formula & case & method & remark & out-of-plane IR intensity per cell [km/mol] \\
\hline
bare monoclinic ZrO2(-111) & band of the symmetric Si-C stretch of CH3 bonded to Si (one mode per cell) at the reacting site after the step SiMe3(NMe2) → SiMe3* + NMe2*, 1.3 nm² cell & rev-vdW-DF2 & not checked against measurements; the product may have lower forms & 0.3 \\